We ran r2SCAN+rVV10 on Ag2Zn2Se3 [I-4m2, tetragonal] and found that its volume is 21.9 Å³/atom.
We ran r2SCAN meta-GGA on BaLa7Y7HfO24 [P1, triclinic] and found that its volume is 15.2 Å³/atom.
When LaZn3AlTi3O12 [R-3] is calculated with HSE06 hybrid DFT, the volume is 10.2 Å³/atom.
We ran r2SCAN+rVV10 on IrZn2 [Cmcm] and found that its volume is 13.5 Å³/atom.
When Pt4Zn2Ga [Immm, orthorhombic] is calculated with optB86b-vdW, the volume is 14.7 Å³/atom.
We ran r2SCAN meta-GGA on ZnAu2GeS4 [P-4, tetragonal] and found that its volume is 29.0 Å³/atom.
When Li7MgCu4Ge3Si [P-43m, cubic] is calculated with r2SCAN+rVV10, the volume is 12.9 Å³/atom.
When HfZr2C2 [P-3m1, trigonal] is calculated with r2SCAN meta-GGA, the volume is 15.4 Å³/atom.
When RuAl3 [I4/mmm, tetragonal] is calculated with r2SCAN meta-GGA, the volume is 14.2 Å³/atom.
We ran r2SCAN+U on NaAgCu2O4 [P-1] and found that its volume is 11.4 Å³/atom.
When TlCu3In6GeSe13 [R3, rhombohedral] is calculated with r2SCAN+rVV10, the volume is 26.5 Å³/atom.
We ran DFT (PBEsol) on RuZn5 [I4/m, tetragonal] and found that its volume is 14.4 Å³/atom.